First-principles data

r²SCAN+rVV10 predicts that Tl3MnPu2Te6 (C2/m) has a magnetization of 0.41 T and a spin polarization at the Fermi level of 84 %.